With GGA-PBEsol, we obtain for the Cr-Pt compound Cr₃Pt [No. 221] (remark: without LO-TO splitting) a top optical phonon of 277 cm⁻¹.
Calculations on zirconium titanium nitride (ZrTi₂N) [No. 65] with r²SCAN (remark: without LO-TO splitting) yield a top optical phonon of 628 cm⁻¹.